PtCoGeSi (Pm) was studied in r²SCAN, where its average Co-site bond length (10 nearest neighbors) equals 2.545 Å.
Within r²SCAN, CoPt₂PdSi₄ (Pm) is found to have an average Co-site bond length (10 nearest neighbors) of 2.552 Å.